Simulation summary

With HSE06-D3(BJ)//r2SCAN+rVV10, we obtain for the reaction Zr* + 4 F* + 2 HCl(g) → Zr vacancy + ZrF2Cl2(g) + 2 HF(g) at a top Zr atom (originally bonded to 6 F) on β-ZrF4(-111) (1.80 nm² cell) (remark: r2SCAN+rVV10 missed its lab check on which materials etch) an overall reaction energy, normalized per atom removed of 2.71 eV. With r2SCAN+rVV10, we obtain for a C atom (bonded to 2 H, C and Ga; one of 3 alike) of intact adsorbed GaEt3 on amorphous Al₂O₃ bearing 7.2 OH groups per square nanometer (surface coverage 0.90 nm⁻²) (remark: one small patch, and a learned potential made the glass; the surface is metastable, as it has a lower form) a bonded C–H distance of 1.10 angstrom, a C–C bond length of 1.53 angstrom, a bonded C–Ga distance of 1.99 angstrom and a height relative to the topmost heavy atom of the surface before adsorption of 1.2 angstrom. Calculations on oxygen vacancy in amorphous mixed Ga–Zn oxide, metal ratio Ga:Zn = 1:1 (simulation cell of 162 atoms, sample ID 4) with r2SCAN + transition-state theory (remark: a learned potential made the glass; not checked against measurements; corrected for the glass's own relaxation) yield a log₁₀(D / cm² s⁻¹) at 100 °C for EF = E_CBM, including trapping at q = 0 of -24.8, a log₁₀(D / cm² s⁻¹) at 200 °C for EF = E_CBM, including trapping at q = 0 of -19.9, a log₁₀(D / cm² s⁻¹) at 300 °C for EF = E_CBM, including trapping at q = 0 of -16.8 and a log₁₀(D / cm² s⁻¹) at 400 °C for EF = E_CBM, including trapping at q = 0 of -14.6. Calculations on N on O's site next to P on Si's site in alpha-quartz SiO2 in P3221 (charge 0, atom: P with 1 N at 1.52 Å and 3 O at 1.57 to 1.58 Å, part of the defect) with HSE06 ΔSCF on r2SCAN geometries (remark: such values missed their lab check, which had only other elements) yield a P 2p binding energy minus that of phosphorus substituting for silicon in charge state +1 of -2.72 eV. With transition-state theory on optB88-vdW//r2SCAN+rVV10, we obtain for the reaction [C2H3O2]* + MoO2Cl2 → Cl* + [C2H3O2]MoO2Cl* at a full inhibitor layer of acetic acid (bound by AcOH + OH* → C2H3O2* + H2O; 3.9 per nm²) on amorphous Ta2O5 with 4.7 OH per nm² (1.27 nm² cell, gas at 10 Pa) (remark: not checked against measurements; a lower path may exist; from a constrained structure, not a true saddle; in the adsorbed product the ligand only bridges to the surface; one patch of a glass that a learned potential made; the product can fall back, so it assumes a further step that takes 1 s; the reference layer relaxed to a lower form; the slab has a lower form; the top may be a constrained point on the way into the layer; with estimated vibrations) a log₁₀ of the net reaction rate per surface site (s⁻¹) at 250 °C, side reactions ignored of -7.3, a log₁₀ of the net reaction rate per surface site (s⁻¹) at 400 °C, side reactions ignored of -9.0 and a log₁₀ of the net reaction rate per surface site (s⁻¹) at 550 °C, side reactions ignored of -10.1. Calculations on the gas-phase ion-pair formation e⁻ + HfCl2(OEt) → HfCl2⁻ + OEt⁺ (rearranged) + e⁻ with CCSD(T)//ωB97X-D3(BJ) (remark: not checked against measurements) yield an Eth (thermochemical, 0 K) of 10.26 eV. With rev-vdW-DF2, we obtain for atomic O adsorbed on Rh(111) precovered with 1.3 (Cp) per nm² (1.57 nm² cell) a closest O(ads)–Rh(surf) contact of 1.99 angstrom. With r2SCAN, we obtain for a Ga atom (bonded to 5 O; 3.91 Å from the defect) at an O vacancy holding two H (charge 0; as two H on metals; the missing O was bonded to 3 In and 1 Ga; nearest metals In at 2.2 Å, In at 2.2 Å, In at 2.2 Å, Ga at 2.3 Å and In at 3.1 Å) in amorphous In-Ga-Zn oxide (In:Ga:Zn = 4:1:1) (remark: not checked against measurements; a learned potential made the glass; with the core hole its sign may differ) an initial-state ΔBE(Ga 1s) vs. the Ga mean in the defect-free film of 0.03 eV and a defect-induced initial-state shift in the Ga 1s binding energy of the same atom of -0.05 eV. Calculations on the gas-phase reaction CH3C(CH2)NC(CH3)NCCH2 → CH3C(CH2)NCCH2 + CH2CNH with PBE0-D3(BJ) yield a ν‡ (magnitude of the imaginary frequency) of 291 cm-1, a length of the breaking C-H bond in the transition state of 1.176 angstrom, a length of the breaking C-N bond in the transition state of 2.765 angstrom and a N-H bond length in the transition state (forming bond) of 1.628 angstrom. With B3LYP-D4/C-PCM, we obtain for the cleavage of the Si–Ge bond by aqueous F⁻ in the Si(GeH₃)₂F-GeH₃ cluster model of SiGe (extra explicit waters: 3, etchant: 1 M, mechanism: associative) (remark: this method missed its lab check; ωB97M-V's barriers for Ge and SiGe are far above those from measured etch rates) a free energy rise between the two structures that determine the ωB97M-V barrier (25 °C) of 80.5 kJ/mol. Calculations on Ni(CH₂CHCH₂)(CH₂CCH₂) adsorbed on Ni-terminated δ-Ni₂Si(100) (axes b < a < c) with rev-vdW-DF2 (remark: this method missed its lab check) yield a formation energy relative to Ni(s), CH₄(g) and H₂(g) of 4.92 eV. Calculations on the saddle point for the gas-phase ScCl₃ + N₂H₄ → Sc(NH₂NH)Cl₂ + HCl protonolysis reaction (singlet pathway) with ωB97X-D3(BJ) yield a r_Sc–Cl (breaking bond) of 2.68 angstrom, a Sc–Cl Mayer BO (bond being broken) of 0.36, a r_H–N (breaking bond) of 2.02 angstrom, a H–N Mayer BO (bond being broken) of 0.04, a forming Sc–N bond length of 2.01 angstrom and a Sc–N Mayer bond order (forming bond) of 1.21. With r2SCAN ΔSCF, we obtain for an O atom (neighbours Zn at 1.98 Å (which has 4 O), In at 2.03 Å (4 O), In at 2.13 Å (6 O); 2.42 Å from the defect) at an O vacancy (charge +2; the missing O was bonded to 1 In, 1 Ga and 2 Zn; nearest metals Zn at 2.1 Å, Zn at 2.3 Å, In at 2.5 Å, Zn at 3.0 Å and Ga at 3.1 Å) in amorphous InGaZnO₄ quenched at 3 K/ps (remark: not checked against measurements; a learned potential made the glass; includes a lasting rearrangement of the glass; without the cell's charged background, about 0.2 eV higher per unit of positive charge) an O 1s binding energy relative to the average for oxygen in the defect-free film of 0.38 eV. With PBE0-D3(BJ), we obtain for the gas-phase reaction Al(C2H5)2(CH3) → Al(C2H5)(CH2)(CH3) + CH3 (remark: not checked against measurements) a ΔHr(T = 298 K) of 336.5 kJ/mol and a ΔS at 298 K and 1 bar of 167 J/(mol K). Calculations on a single W adatom on one layer of pseudomorphic Ta on W(110) with transition-state theory on r2SCAN+rVV10 (remark: not checked against measurements; the added element's arrangement is assumed) yield a hopping rate per path in the easiest direction at 25 °C of 100 s⁻¹, a hopping rate per path in the easiest direction at 100 °C of 12000 s⁻¹, a hopping rate per path in the easiest direction at 250 °C of 2.7e+06 s⁻¹ and a hopping rate per path in the easiest direction at 400 °C of 5.3e+07 s⁻¹. Calculations on substitutional Mg on the Ga site at the (111) extrinsic stacking fault in gallium(III) arsenide in F4̄3m, No. 216 (in the q = -1 charge state) with r2SCAN (VASP) yield a net atomic charge of Mg from Bader analysis, site nearest the fault plane of 1.5 e, a distance from Mg on the site closest to the fault plane to its nearest As neighbor of 2.539 angstrom, an off-center displacement of Mg at the site closest to the fault plane of 0.03 angstrom, a QTAIM charge of Mg at a site remote from the fault of 1.5 e, a shortest nearest-neighbour distance d(Mg–As) at a site remote from the fault of 2.535 angstrom and an off-site shift Δr(Mg) at a site remote from the fault of 0.00 angstrom.